Computed values

r2SCAN+rVV10 run on Ru(0001), with a full layer of H in fcc hollows, surface Ru atom (bonded to 2 H and 9 Ru; level with the adsorbate-free surface's top heavy atom; one of 3 alike) beside reacted SiMe2(NMe2)2 (turned into C6H19N2Si (with H from the slab, with no bond to the surface)), coverage 0.99 per nm² (remark: other products may be lower) finished: bond length Ru-H = 1.87 Å, shortest bond length Ru-Ru = 2.60 Å, longest bond length Ru-Ru = 2.73 Å